Computed values

We ran HSE06-D3(BJ)//r2SCAN+rVV10 on the reaction O-AlMe2* + OH → O-AlMe(OH)* + Me (ligand's substitution by a radical; following O-H* + AlMe3 → O-AlMe2* + CH4; the grafted Al is bonded to one O and one OH of the surface) on α-cristobalite SiO2(101) with 4.9 single silanols per nm² (1.63 nm² cell) (remark: not checked against measurements) and found that its ETS relative to the separated reactants is -2.02 eV, its reverse barrier (from an intermediate) is 0.37 eV and its effective barrier with desorption included (largest climb from any state to a later one along the reaction path) is 0.22 eV. We ran rev-vdW-DF2//r2SCAN+rVV10 on the reaction HfCp(NMe2)3 → Hf(C5H5)(NMe2)2* + NMe2* (HfCp(NMe2)3 = (cyclopentadienyl)tris(dimethylamido)hafnium) at a full inhibitor layer of C6H6 (bound by C6H6 → C6H6*; 2.5 per nm²) on bare Ru(0001) surface (1.57 nm² supercell) (remark: not checked against measurements; includes a rearrangement of the surface; the inhibitors move aside, over an unknown barrier) and found that its TS energy relative to separated reactants is 1.99 eV, its activation barrier from the adsorbed state is 2.69 eV and its shift of the transition-state energy by the inhibitor, inhibited less uninhibited surface, each at its best site is 3.77 eV. When the reaction N-H* + Hf(NMe2)4 → N-Hf(NMe2)3* + HNMe2 (Hf(NMe2)4 = tetrakis(dimethylamido)hafnium) at a full inhibitor layer of methanesulfonic acid (bound by MeSO3H + NH2* → CH3SO3* + NH3; 3.4 per nm²) on amorphous Si3N4 with 4.3 NH2 and 4.3 NH per nm² (1.16 nm² cell) is calculated with optB88-vdW//r2SCAN+rVV10 (remark: not checked against measurements; its edge-sharing tetrahedra may be unusually reactive; one patch of a glass that a learned potential made; the slab has a lower form), the TS energy relative to separated reactants is 1.24 eV, the activation barrier from the adsorbed state is 2.26 eV, the shift of the transition-state energy by the inhibitor, inhibited less uninhibited surface, each at its best site is 2.18 eV, the ΔEr for forming the adsorbed products from the non-interacting reactants is 1.26 eV and the net reaction energy with reactants and products at infinite separation is -0.17 eV.